Calculated properties

Compound	Case	Method	Remark	Thermodynamic transition level ε(+2/+1) relative to the 4H-SiC valence band maximum [eV]	Thermodynamic transition level ε(+1/0) relative to the 4H-SiC valence band maximum [eV]	Thermodynamic transition level ε(0/-1) relative to the 4H-SiC valence band maximum [eV]
a Si vacancy near the interface of SiO2 on 4H-SiC(1-100)	3.7 Å into the 4H-SiC from interface 1, at a site bonded to 4 C	TASK	one site in one model; the defect moves or rebonds away from this site; the same calculation in HSE06 missed its lab check	0.95	1.80	0.84